Simulation summary

gaseous MgCp(iPr), name: (cyclopentadienyl)(isopropyl)magnesium | binary-encounter-Bethe (BEB) theory on G0W0 levels//ωB97X-D3(BJ) (remark: not checked against measurements) | electron energy E_max at peak ionization cross section 68 eV
gaseous InMe(NEt2), name: (diethylamido)(methyl)indium | binary-encounter-Bethe (BEB) theory on G0W0 levels//ωB97X-D3(BJ) (remark: not checked against measurements) | electron energy E_max at peak ionization cross section 72 eV
gaseous ZnHEt, name: ethylhydridozinc | binary-encounter-Bethe (BEB) theory on G0W0 levels//ωB97X-D3(BJ) (remark: not checked against measurements) | electron energy E_max at peak ionization cross section 77 eV
gaseous SiH3(CH2SiMe3), name: (trimethylsilylmethyl)silane | binary-encounter-Bethe (BEB) theory on G0W0 levels//ωB97X-D3(BJ) (remark: not checked against measurements) | electron energy E_max at peak ionization cross section 66 eV
gaseous SiH2(OMe)2, name: dimethoxysilane | binary-encounter-Bethe (BEB) theory on G0W0 levels//ωB97X-D3(BJ) (remark: not checked against measurements) | electron energy E_max at peak ionization cross section 80 eV
gaseous Ga(CF3)3, name: tris(trifluoromethyl)gallium | binary-encounter-Bethe (BEB) theory on Hartree-Fock orbitals with an ωB97M-V threshold (remark: not checked against measurements; its ionization threshold is unsure) | electron energy E_max at peak ionization cross section 124 eV
gaseous GeCl2Br2, name: dibromodichlorogermane | binary-encounter-Bethe (BEB) theory on G0W0 levels//ωB97X-D3(BJ) (remark: not checked against measurements) | electron energy E_max at peak ionization cross section 64 eV
gaseous B(SiCl3)Cl2, name: dichloro(trichlorosilyl)borane | binary-encounter-Bethe (BEB) theory on G0W0 levels//ωB97X-D3(BJ) (remark: not checked against measurements) | electron energy E_max at peak ionization cross section 68 eV
gaseous SbHCl2, name: dichlorohydridoantimony | binary-encounter-Bethe (BEB) theory on G0W0 levels//ωB97X-D3(BJ) (remark: not checked against measurements) | electron energy E_max at peak ionization cross section 62 eV
gaseous C2H3, name: vinyl radical | binary-encounter-Bethe (BEB) theory on G0W0 levels//ωB97X-D3(BJ) (remark: not checked against measurements) | electron energy E_max at peak ionization cross section 72 eV
gaseous C6F5, name: pentafluorophenyl radical | binary-encounter-Bethe (BEB) theory on G0W0 levels//ωB97X-D3(BJ) (remark: not checked against measurements) | electron energy E_max at peak ionization cross section 102 eV
gaseous BMe2(CH2Ph), name: (benzyl)dimethylborane | binary-encounter-Bethe (BEB) theory on G0W0 levels//ωB97X-D3(BJ) (remark: not checked against measurements) | electron energy E_max at peak ionization cross section 70 eV